hcp Au [P63/mmc] by r2SCAN → intrinsic resistivity at 300 K 3 micro-ohm cm [experiment: Au (Fm-3m): resistivity 2.4 μΩ cm (bulk value)]
TaMoW2 [Fm-3m] by PBEsol → intrinsic resistivity at 300 K 5 micro-ohm cm
InOTi3 [#65] by PBEsol → intrinsic resistivity at 300 K 57 micro-ohm cm
Pd2AuInSn [P3m1] by PBEsol → intrinsic resistivity at 300 K 17 micro-ohm cm
MoRh3Ru3Ta [#187] by PBEsol → intrinsic resistivity at 300 K 21 micro-ohm cm
Ti2AlN [R3m] by PBEsol → intrinsic resistivity at 300 K 18 micro-ohm cm [experiment: Ti2AlN (P63/mmc): resistivity 25 μΩ cm (ceramic)]
AuMgNNi2 [#123] by r2SCAN → intrinsic resistivity at 300 K 32 micro-ohm cm
Ti4Mo3Pt [Pmmm] by r2SCAN → intrinsic resistivity at 300 K 25 micro-ohm cm